hexagonal close-packed metallic silver, -3% (0001) biaxial strain, out-of-plane dimension fixed; LDA (VWN) (remark: doubtful); mean density of states in a window of roughly ±0.2 eV centred on E$_F$: 0.282 states/eV per atom
rhombohedral C2 Ta1 Ti1 (space group R$\bar{3}$m), -3% equibiaxial strain in (0001); PBE; mean density of states in a window of roughly ±0.2 eV centred on E$_F$: 0.287 states/eV per atom; avg. Fermi velocity v$_F$: 7.066 10⁵ m/s
trigonal S3 Se3 Sn2 V1 (space group P3m1), under uniaxial strain of -1.2% in the [1$\bar{1}$00] direction; PBE+D3(BJ); mean density of states in a window of roughly ±0.2 eV centred on E$_F$: 0.236 states/eV per atom; near-E$_F$ spin polarization: 73.35 %; highest spin moment of any atom: 1.226 Bohr magnetons; E(ε) − E(0): 0.963 meV atom⁻¹; axial stress under uniaxial loading (tensile positive): -1.214 GPa
AuInSn2 (space group P-3m1); r2SCAN; mean density of states in a window of roughly ±0.2 eV centred on E$_F$: 0.325 states/eV per atom; avg. Fermi velocity v$_F$: 9.659 10⁵ m/s
ZrWN2 (space group P4/mmm), at 1.5 GPa; PBE; mean density of states in a window of roughly ±0.2 eV centred on E$_F$: 0.529 states/eV per atom; avg. Fermi velocity v$_F$: 5.983 10⁵ m/s
orthorhombic TiPd martensite, +4.5% strain along [010], no Poisson relaxation; revPBE; mean density of states in a window of roughly ±0.2 eV centred on E$_F$: 1.413 states/eV per atom; avg. Fermi velocity v$_F$: 2.521 10⁵ m/s
orthorhombic Au4 Co1 In2 Sn1 (space group Pmm2); PBE; mean density of states in a window of roughly ±0.2 eV centred on E$_F$: 0.843 states/eV per atom; near-E$_F$ spin polarization: -62.48 %; highest spin moment of any atom: 1.989 Bohr magnetons
rhombohedral GeSb$_2$Te$_4$ (GST-124) (space group R$\bar{3}$m), under uniaxial strain of -2.25% in the [1$\bar{1}$00] direction; PBEsol; mean density of states in a window of roughly ±0.2 eV centred on E$_F$: 0.347 states/eV per atom; E(ε) − E(0): 1.943 meV atom⁻¹; axial stress under uniaxial loading (tensile positive): -0.862 GPa